Calculated properties

Formula  Symmetry  System  Functional  Remark  Result
BaPd$_{3}$O$_{4}$  Cmmm  -  DFT-PBEsol  -  average DOS within approximately ±0.2 eV of the Fermi level 0.716 states/eV per atom
Tl$_{6}$OSe$_{2}$  P$\bar{3}$m1  -  MACE-MPA-0 (machine-learned potential)  -  V/N 32 A^3/atom
SrMg2Bi2O8  R-3  -  MACE-MPA-0 (machine-learned potential)  -  lowest zone-center optical phonon frequency (negative if imaginary) -104.0 cm⁻¹
Pt$_{2}$Tl$_{3}$  P$\bar{3}$m1  -  hybrid DFT (HSE06)  -  ΔE$_{f}$ -0.2 eV per atom
C$_{2}$HgN$_{2}$  I$\bar{4}$2d  at 6 GPa  rev-vdW-DF2  -  directionally averaged hole effective mass (harmonic mean) 2.793 m_0
CoIr$_{2}$In$_{3}$  P$\bar{3}$m1  -  hybrid DFT (HSE06)  -  average DOS within approximately ±0.2 eV of the Fermi level 0.297 states/eV per atom; electron spin polarization in an energy window around E$_{F}$ 29.29 %; max. atomic spin moment m$_{s}$ 1.794 μB
IrCoAl$_{2}$  P4/mmm  +3% biaxial strain in the (001) plane  WC  -  magnetic moment 0.1 μB per atom
C$_{21}$H$_{12}$OTe$_{2}$  P2/c  -  DSH  doubtful: the cells may differ in a second way, such as a distortion that only some of them made, so their differences needn't come from the stated change  computed lowest direct band-gap energy E$_{dir}$ 1.998 eV
Y$_{2}$NbVO$_{8}$  I$\bar{4}$m2  +1% biaxial strain in the (110) plane  PET-OMAD-S (machine-learned potential)  -  energy relative to the unstrained structure 1.474 meV/atom; mean in-plane stress (negative in compression) 1.709 GPa
CrReO$_{6}$  P4/mmm  -  DFT-PBEsol  -  V/N 13 A^3/atom
Ba$_{2}$IrRhAs$_{2}$F$_{2}$  P$\bar{4}$m2  -  PET-MAD-S 1.6 (machine-learned potential)  -  bulk elastic modulus 68 GPa
FeNO$_{4}$  C2  -  LC-ωPBE  -  magnetic moment 0.0 μB per atom